crystal	theory	remark	log₁₀ reaction probability per collision (100 °C, high-pressure limit)	log₁₀ reaction probability per collision (200 °C, high-pressure limit)	log₁₀ reaction probability per collision (300 °C, high-pressure limit)	log₁₀ reaction probability per collision (400 °C, high-pressure limit)
gas-phase silylation reaction SiH3N(CH3)2 + SiH2Cl2 → SiH3SiHCl2 + HN(CH3)2	transition-state theory with Eckart tunneling on ωB97M-V//ωB97X-D3(BJ)	not checked against measurements	-24.7	-20.7	-18.1	-16.2
Ir(CH2CHCH2)(CO)2 + NH3 → IrH(CH2CHCH2)(NH2)(CO)2 (gas phase, oxidative addition)	transition-state theory with Eckart tunneling on ωB97M-V//ωB97X-D3(BJ)	this method missed its lab check on rates; may be far slower at low pressure	-23.6	-19.6	-16.9	-15.0